Formula & Case & Theory & Remark & Result \\
\hline
a-HfO$_{2}$ with a surface OH coverage of 6.7 per nm² & reaction O-H* + GaCl3 → O-GaCl2* + HCl at a full inhibitor layer of (dimethylamino)trimethylsilane (bound by SiMe3(NMe2) + H* → SiC3H9* + C2H7N; 2.5 per nm²), surface cell area 1.19 nm², p = 10 Pa & transition-state theory on r2SCAN+rVV10 & not checked against measurements; from a constrained structure, not a true saddle; one patch of a glass that a learned potential made; the top may be a constrained point on the way into the layer; with estimated vibrations & log10 of the net rate per site in s⁻¹, ignoring competing reactions (150 °C) -6.0; log10 of the net rate per site in s⁻¹, ignoring competing reactions (250 °C) -2.3; log10 of the net rate per site in s⁻¹, ignoring competing reactions (350 °C) 0.1 \\
amorphous MoO3 with 4.1 OH per nm² (a model of molybdenum's native oxide), carrying the product of O-H* + Ru(acac)2(CO)2 → O-Ru(acac)(CO)2* + Hacac & reaction Ru(acac)(CO)2* + H2 → RuH(CO)2* + Hacac, 1.46 nm² cell & r2SCAN+rVV10 & one patch of a glass that a learned potential made; the precursor's own reaction is doubtful & length of the new Ru-H bond in the product 1.54 Å \\
θ-TaN(0001) terminated by a full layer of NH at the next N sites & bis(ethylcyclopentadienyl)ruthenium adsorbed, slab cell with a surface area of 0.89 nm² & r2SCAN+rVV10 & not checked against measurements; a structure isn't fully relaxed; crowded by its periodic images & molecular adsorption energy (negative if bound) -1.05 eV \\
bare Mo(110) & reaction MoF6 → MoF5* + F* at a full inhibitor layer of acetylacetone (enol) (bound by Hacac → C5H7O2* + ½ H2; 3.3 per nm²), 1.54 nm² cell & r2SCAN+rVV10 & not checked against measurements; a product has no bond to the surface, and might desorb & reaction energy (from the separated reactants to the adsorbed products) -1.72 eV \\
bare (0001) face of ruthenium & reaction HfCp2Me2 → C12H15Hf* + H* (by C-H scission; HfCp2Me2 = bis(cyclopentadienyl)dimethylhafnium) at a full inhibitor layer of butanethiol (bound by BuSH → C4H9S* + ½ H2; 5.7 per nm²), less one molecule per cell,, surface cell area 1.57 nm², p = 10 Pa & transition-state theory on r2SCAN+rVV10 & not checked against measurements; an unconfirmed saddle; the inhibitors move aside, over an unknown barrier; with estimated vibrations & Arrhenius activation energy of the reaction from the adsorbed state (250 °C) 1.45 eV; log10 of the prefactor of the reaction from the adsorbed state in s⁻¹ (250 °C) 10.6; log10 of the rate constant of the reaction from the adsorbed state in s⁻¹ (250 °C) -3.4; log10 of the reverse rate constant in s⁻¹ (250 °C) 4.6; log10 of the reaction probability per collision (250 °C) -16.0 \\
bare (110) face of tungsten & reaction [C4H9S]* + Mo(MeCp)(CO)2(NO) → MeCp* + [C4H9S]Mo(CO)2(NO) (Mo(MeCp)(CO)2(NO) = dicarbonyl(methylcyclopentadienyl)(nitrosyl)molybdenum) at a full inhibitor layer of butanethiol (bound by BuSH → C4H9S* + ½ H2; 6.1 per nm²), surface cell area 1.48 nm², p = 10 Pa & transition-state theory on r2SCAN+rVV10 & not checked against measurements; a structure isn't fully relaxed; an inhibitor lifts off the surface, over an unknown barrier; from a constrained structure, not a true saddle; includes a rearrangement of the surface; other bonds change too; the final products' energy is unknown; the top may be a constrained point on the way into the layer; with estimated vibrations & log10 of the net rate per site in s⁻¹, ignoring competing reactions (150 °C) -57.0; log10 of the net rate per site in s⁻¹, ignoring competing reactions (250 °C) -47.1; log10 of the net rate per site in s⁻¹, ignoring competing reactions (350 °C) -40.3 \\
bare Cu(111) & (cyclopentadienyl)tris(dimethylamido)hafnium adsorbed on a full inhibitor layer of butyltrihydroxysilane (bound by Si(nBu)(OH)3 → SiC4H11O3* + ½ H2; 5.4 per nm²), 1.48 nm² cell & transition-state theory on optB88-vdW//r2SCAN+rVV10 & not checked against measurements; the reference layer relaxed to a lower form; with estimated vibrations & log10 of the rate constant of molecular desorption in s⁻¹ (150 °C) 11.5; log10 of the rate constant of molecular desorption in s⁻¹ (250 °C) 12.9 \\
clean TiN(100) & diethylzinc adsorbed on a full inhibitor layer of butanethiol (bound by BuSH → C4H9S* + ½ H2; 5.6 per nm²), surface cell area 1.78 nm², p = 10 Pa & transition-state theory on rev-vdW-DF2//r2SCAN+rVV10 & not checked against measurements; its electronic state is in doubt; the reference layer relaxed to a lower form; with estimated vibrations & log10 of the equilibrium fractional coverage by the intact molecule, ignoring reactions (250 °C) -10.7 \\
wurtzite CoO(0001) with 5.7 bridging OH per nm² (a model of native cobalt oxide) & Mo(C6H6)2 adsorbed, slab cell with a surface area of 1.40 nm² & r2SCAN+rVV10 & not checked against measurements; a structure isn't fully relaxed & molecular adsorption energy (negative if bound) -0.82 eV \\
amorphous Si3N4 with 4.3 NH2 and 4.3 NH per nm², carrying the product of N-H* + Ru(acac)3 → N-Ru(acac)2* + Hacac & H2 adsorbed, slab cell with a surface area of 2.33 nm² & transition-state theory on rev-vdW-DF2//r2SCAN+rVV10 & not checked against measurements; one patch of a glass that a learned potential made; the slab has a lower form & log10 of the rate constant of molecular desorption in s⁻¹ (150 °C) 12.9; log10 of the rate constant of molecular desorption in s⁻¹ (250 °C) 12.9; log10 of the rate constant of molecular desorption in s⁻¹ (350 °C) 12.8; log10 of the rate constant of molecular desorption in s⁻¹ (450 °C) 12.8 \\
(101) face of α-cristobalite (SiO$_{2}$) bearing 4.9 OCH$_{3}$ groups per square nanometer & reaction MoOCl4 → MoOCl4* (with its Mo=O added across a bond of the surface's Si, which opens), surface cell area 1.63 nm², p = 10 Pa & transition-state theory on rev-vdW-DF2//r2SCAN+rVV10 & this method missed its lab check on sticking probabilities; with estimated vibrations & log10 of the rate constant of the reaction from the adsorbed state in s⁻¹ (250 °C) -16.2 \\
amorphous Al$_{2}$O$_{3}$ with no terminating surface groups & bis(cyclopentadienyl)ruthenium adsorbed, slab cell with a surface area of 1.11 nm² & r2SCAN+rVV10 & includes a rearrangement of the surface; one patch of a glass that a learned potential made & change in the cell's dipole moment on adsorption (positive if its positive end points outward) 1.41 e Å; zero-point correction to the adsorption energy 0.06 eV; harmonic entropy of adsorption (250 °C, 1 bar) -177 J/(mol K) \\